DFT results

Pd3Zn2Al in P-3m1 / DFT (r2SCAN) / magnitude of the Al quadrupole coupling constant: 1.03 MHz / highest zero-field quadrupole resonance frequency of the Al nuclei: 0.310 MHz
CuTa4Se8 in P63/mmc / DFT (r2SCAN) / Cu 3d PDOS at EF (states/eV/Cu atom): 0.23 / Ta 5d PDOS at EF (states/eV/Ta atom): 0.79 / Se 4p PDOS at EF (states/eV/Se atom): 0.14